| Formula | Space group | Functional | Energy of formation [eV/atom] |
|---|---|---|---|
| lithium strontium calcium nitride Li2SrCaN2 | P2_1/m, monoclinic | r²SCAN | -0.69 |
| BaSiAs2 | C2/m | r²SCAN | -0.78 |
| LaAg2Si2 | I4/mmm | GGA-PBE | -0.48 |
| SrPd2As2 | P4/mmm | r²SCAN | -0.82 |